Sc2MnGe2 (P4/mbm), Mo substituting for Mn, 1 in 6 by r2SCAN+rVV10 (remark: not the ground state) → substitution energy 0.5 eV
Li8N2Te (No. 109), selenium at the nitrogen position (Se_N), 1/8 substitution by DFT-PBEsol → substitution energy -0.1 eV
Pd3As (No. 1), phosphorus at the arsenic position (P_As), 1/8 substitution by DFT (r2SCAN) → substitution energy -0.4 eV
cubic BaFeO3 (No. 221), chlorine at the oxygen position (Cl_O), 1/24 substitution by WC (remark: doubtful: it includes the strain energy of another functional's geometry) → substitution energy 1.7 eV
tetragonal Pt3Al (No. 127), zirconium at the aluminum position (Zr_Al), 1/8 substitution by hybrid DFT (HSE06) → substitution energy -1.3 eV
BeGaAlSe4 (No. 82), indium at the aluminum position (In_Al), 1/8 substitution by DFT-PBEsol → substitution energy 0.9 eV
3R β-CuCNS (R3m), Sb substituting for C, 1 in 8 by DFT (r2SCAN) → substitution energy 2.4 eV
V3Al (No. 223), molybdenum at the aluminum position (Mo_Al), 1/8 substitution by DFT-PBEsol → substitution energy 0.0 eV
LaYNi4Ga2 (No. 187), cobalt at the nickel position (Co_Ni) (next to 3 Ga, 1 La, 3 Ni and 3 Y), 1/16 substitution by DFT (r2SCAN) → substitution energy 0.8 eV
orthorhombic lead zirconate, hafnium at the zirconium position (Hf_Zr), 1/8 substitution by N12 (remark: doubtful: it includes the strain energy of another functional's geometry) → substitution energy -0.4 eV
Ag2HgBr2I2 (No. 5), copper at the silver position (Cu_Ag) (site 1 of 2), 1/10 substitution by DFT-PBEsol → substitution energy 0.1 eV
Cu2CdO4 (I41/a), Al substituting for Cd, 1 in 4 by PET-OMAD-S+D3(BJ) (machine-learned potential) → substitution energy -3.9 eV
Pt2Ge (No. 157), rhodium at the germanium position (Rh_Ge) (site 1 of 2), 1/9 substitution by DFT (LDA) (remark: doubtful: it includes the strain energy of another functional's geometry) → substitution energy 2.6 eV
Sc4PdAu2Ga (No. 166), indium at the gallium position (In_Ga), 1/4 substitution by DFT (r2SCAN) → substitution energy 0.3 eV
Rb2Mg3GeP4 (No. 21), silicon at the phosphorus position (Si_P), 1/16 substitution by SevenNet-0 (machine-learned potential) → substitution energy 1.9 eV
MoIr2 (No. 62), silver at the iridium position (Ag_Ir) (site 2 of 2), 1/16 substitution by hybrid DFT (HSE06) → substitution energy 2.7 eV
pyrite-type palladium diselenide, oxygen at the selenium position (O_Se), 1/16 substitution by DFT-PBEsol → substitution energy 0.2 eV
MgZn3S2Se2 (P3m1), Ga substituting for Zn (site 4 of 6), 1 in 18 by hybrid DFT (HSE06) (remark: doubtful: it includes the strain energy of another functional's geometry) → substitution energy 1.9 eV
Sn2S3Te (No. 156), bismuth at the tellurium position (Bi_Te), 1/4 substitution by PET-MAD-S 1.6 (machine-learned potential) (remark: doubtful: it includes the strain energy of another functional's geometry) → substitution energy 0.3 eV
LiBaPO4 (Cc), N substituting for O (site 2 of 4), 1 in 24 by DFT (r2SCAN) → substitution energy 5.3 eV
CaGa2As2O7 (No. 155), fluorine at the oxygen position (F_O) (2-fold site), 1/21 substitution by DFT (r2SCAN) → substitution energy 1.3 eV
Ga5Al2P4Sb3 (No. 8), sulfur at the antimony position (S_Sb) (site 2 of 3), 1/9 substitution by hybrid DFT (HSE06) (remark: doubtful: it includes the strain energy of another functional's geometry) → substitution energy -0.3 eV
Hf2TaMoSi2 (No. 26), vanadium at the tantalum position, 1/4 substitution by hybrid DFT (HSE06) → substitution energy 0.1 eV
YRhAu2 (P4/mmm), Hf substituting for Y, 1 in 8 by DFT (LDA) (remark: doubtful: it includes the strain energy of another functional's geometry) → substitution energy 0.6 eV